First-principles data

We ran PBE0-D3(BJ)/SMD//B3LYP-D4 on the aqueous cleavage of the Si-O bond of SiF3-OGa(OH)2(H2O) (a cluster model of a silicate of Ga) by HF with H3O⁺ (3 further explicit waters, etchant at 1 mol/L, its parts already together, associative path) (remark: this method missed its lab check; the change with temperature is unreliable; the metal has fewer neighbors than in many solids, so may react far more easily than its film; the metal may hold too few waters; forms with a further bridge, which can be much lower, were left out) and found that its log10 of the Eyring rate constant per bond (s⁻¹) at 80 °C and 1 M preassociated etchant is 6.9.
When the surface step SiH3N(CH3)2* → N(CH3)2* + SiH3* on Si-terminated tetragonal WSi2(112) with a preadsorbed CH3 coverage of 4.8 nm⁻² (1.24 nm² cell) is calculated with harmonic transition-state theory on RPBE//rev-vdW-DF2 (remark: the layer rearranges into a higher form than its reference, and a lower one may exist; may be too fast, as any rise to the separated fragments isn't counted; the reactant is unbound in this method, so this means little), the log10 of the forward rate coefficient in s⁻¹ at 200 °C is -14.6, the log10 of the forward rate coefficient in s⁻¹ at 300 °C is -10.3 and the log10 of the forward rate coefficient in s⁻¹ at 400 °C is -7.2.
We ran r2SCAN+rVV10 on the band of the rock of SiH2 bonded to Cl and Si (mixed with the motion of the slab's own bonds; one mode per cell) at the reacting site after the step SiH2Cl2(g) → SiH2Cl* + Cl* (at two neighbouring top atoms (bare Si and bare Si)) on Si(111) with adsorbed H covering the rest of the surface (1.2 nm² cell) (remark: the product may have lower forms) and found that its proportion of the band due to the named motion is 69 %.
When Ca/Nb co-substituted Pca2₁ ZrO2 (Ca on 6.25% of cation sites, Nb on 12.5% of cation sites) (stress-free, one quasi-random Zr26Nb4Ca2O64 cell) is calculated with r2SCAN+rVV10 (remark: not checked against measurements), the Hill bulk modulus, BH is 197 GPa and the Hill shear modulus, GH is 98 GPa.
When a single interstitial Li atom in a-Ni55W45 (relaxed from the largest voids, mean over sites) is calculated with r2SCAN (remark: a learned potential made the glass), the Bader effective charge of Li at its stable site, positive for electron loss is 0.81 e, the Li Bader volume at the local minimum is 2.6 Å3, the Li magmom, relaxed site is 0 μ_B and the nearest-neighbor distance of Li in the relaxed structure is 2.21 Å.
When MoCl5 bound to hydroxylated bixbyite-phase In2O3(111), areal density of bridging OH 3.4/nm² (coverage 0.56 per nm², intact) is calculated with rev-vdW-DF2//r2SCAN+rVV10 (remark: not checked against measurements; partly dissociated, with a bond stretched by over 18%; at best metastable, as a reacted form is lower in r2SCAN+rVV10; a bond of the surface opens), the adsorption energy (negative if bound) is -3.05 eV.
We ran RPBE on an F interstitial at the coincidence-lattice interface between tetragonal-phase MoSi2(110) and Ru(0001) (one solute atom per 1.24 nm², matched at 7:19 surface cells, rotated by 4.2°, Ru strained by 1.6% and 1.3%) (remark: the same calculation in r2SCAN missed its lab check; an idealized interface, with no sites tried inside the Ru; the conductor would break within itself first) and found that its Rice-Wang embrittlement energy per solute atom, signed negative for embrittlers and positive for cohesion enhancers, solute ending up on the Ru fracture surface is -3.38 eV.
When a complex of a vacancy on the Si sublattice and Si-site Ga in zinc-blende Si0.5Ge0.5 (an ordered alloy, charge 0, spin 1/2, about C1 symmetry, nucleus: Si with 4 Ge at 2.39 to 2.41 Å, 2.4 Å from the atom with the most spin) is calculated with PBEsol on HSE06 geometries (remark: the isotropic part lacks core polarization), the ²⁹Si Fermi contact term is -8.56 MHz and the ²⁹Si anisotropic hyperfine parameter b (with A∥ = a + 2b) is -3.45 MHz.